Calculated properties

crystal	space group	system	method	remark	surface energy [J/m2]
BaO$_{3}$Sn	R$\bar{3}$, No. 148	(11$\bar{2}$0)-oriented surface, 8.5-Å-thick slab	DFT-HSE06	-	0.69
Nb3N	Pnma	(100) surface, 13.7 Å film	PET-MAD-S 1.6 (machine-learned potential)	-	2.47
AuBaPd$_{2}$	R$\bar{3}$m, No. 166	(11$\bar{2}$0)-oriented surface, 4.6-Å-thick slab	PET-OMAD-S (machine-learned potential)	-	0.98
BaNiGe2	R-3m	(10-10) surface, 11.7 Å film	DFT-PBEsol	-	0.97
Co$_{4}$Ni$_{3}$Pt	R3m, No. 160	(11$\bar{2}$0)-oriented surface, 3.8-Å-thick slab	DFT-PBEsol	-	2.58
CuInSn	R$\bar{3}$m, No. 166	(11$\bar{2}$0)-oriented surface, 8.9-Å-thick slab	r2SCAN+SOC	doubtful: it includes the strain energy of another functional's geometry	0.62
Y3GeTe2	C2/m	(010) surface, 19.0 Å film	DFT-PBEsol	-	1.40
CoGa$_{3}$Zr$_{2}$	P6$_{3}$/mmc, No. 194	(10$\bar{1}$0)-oriented surface, 13.5-Å-thick slab	DFT-PBEsol	-	1.69
Fr2TaOCl5	I4mm	(100) surface, 10.6 Å film	DFT-PBEsol	-	0.09
SrTe	P6$_{3}$/mmc, No. 194	(11$\bar{2}$0)-oriented surface, 11.5-Å-thick slab	PET-OMAD-S (machine-learned potential)	-	0.56
Cu$_{2}$Se$_{3}$Si	Cmc2$_{1}$, No. 36	(100)-oriented surface, 11.5-Å-thick slab	DFT-PBEsol	-	0.22
Zr2NiSi2	C2/m	(010) surface, 7.7 Å film	DFT (LDA)	doubtful: it includes the strain energy of another functional's geometry	2.65
HgS$_{2}$Zn	Pna2$_{1}$, No. 33	(100)-oriented surface, 10.2-Å-thick slab	PET-OMAD-S (machine-learned potential)	-	0.31
AlGa$_{2}$InSe$_{6}$	C2/c, No. 15	(110)-oriented surface, 8.4-Å-thick slab	DFT (LDA)	-	0.42
Al$_{3}$HfNiRh$_{2}$Zr$_{2}$	Amm2, No. 38	(010)-oriented surface, 18.2-Å-thick slab	DFT-HSE06	doubtful: it includes the strain energy of another functional's geometry	2.18
Co6GaAl5	Cmmm	(010) surface, 6.0 Å film	DFT-PBEsol	-	2.43
GeIr$_{2}$Mg$_{4}$Si	P$\bar{6}$m2, No. 187	(11$\bar{2}$0)-oriented surface, 6.3-Å-thick slab	DFT-PBEsol	-	1.40
Al$_{2}$CuNi$_{3}$	P4/mmm, No. 123	(110)-oriented surface, 8.2-Å-thick slab	WC	doubtful: it includes the strain energy of another functional's geometry	1.79
IrScY	Pnma, No. 62	(001)-oriented surface, 12.8-Å-thick slab	DFT-HSE06	doubtful: it includes the strain energy of another functional's geometry	1.19
BiNiTe	P3m1, No. 156	(11$\bar{2}$0)-oriented surface, 12.0-Å-thick slab	r2SCAN+rVV10	doubtful: it includes the strain energy of another functional's geometry	0.83
SSb$_{2}$Sc$_{3}$	P$\bar{3}$m1, No. 164	(10$\bar{1}$0)-oriented surface, 13.6-Å-thick slab	SevenNet-l3i5 (machine-learned potential)	-	1.05
Au$_{2}$InPd	I$\bar{4}$m2, No. 119	(100)-oriented surface, 4.1-Å-thick slab	DFT-r2SCAN	-	1.07
GaPt$_{2}$SbZr$_{2}$	I$\bar{4}$2d, No. 122	(110)-oriented surface, 6.6-Å-thick slab	DFT-r2SCAN	-	1.82
CdHgZnSe3	Cm	(010) surface, 10.5 Å film	DFT-PBEsol	-	0.30
Hf$_{2}$Se$_{3}$	C2/c, No. 15	(010)-oriented surface, 16.7-Å-thick slab	DFT-HSE06	doubtful: it includes the strain energy of another functional's geometry	0.59
C$_{2}$Hf$_{4}$N$_{3}$Zr	I4mm, No. 107	(110)-oriented surface, 4.6-Å-thick slab	DFT-PBEsol	-	1.88
GeLa$_{6}$Te$_{5}$	C2/m, No. 12	(010)-oriented surface, 20.2-Å-thick slab	DFT-HSE06	doubtful: it includes the strain energy of another functional's geometry	0.64
Pd6Au5In	Immm	(001) surface, 6.2 Å film	DFT-PBEsol	-	1.53
AuPd$_{3}$Zn$_{4}$	P4/mmm, No. 123	(110)-oriented surface, 10.2-Å-thick slab	DFT-r2SCAN	-	1.31
Fe$_{2}$MnNi$_{3}$	C2/m, No. 12	(100)-oriented surface, 3.7-Å-thick slab	DFT (LDA)	doubtful: it includes the strain energy of another functional's geometry	3.04
AlGePSr$_{2}$	P2$_{1}$/m, No. 11	(010)-oriented surface, 8.5-Å-thick slab	DFT-PBEsol	-	0.66
CaLa4Zn5	P4/mmm	(110) surface, 7.8 Å film	vdW-DF2	doubtful: it includes the strain energy of another functional's geometry	0.66